Calculated properties

A neutral vacancy on the Cr sublattice in Al4Cr2Zr (I4/mmm) (28 atoms/cell) was studied in GGA-PBEsol (remark: doubtful), where its total spin magnetic moment of the cell equals 0.020 μ_B and its largest single-site spin moment (m_max) equals 1.275 μ_B.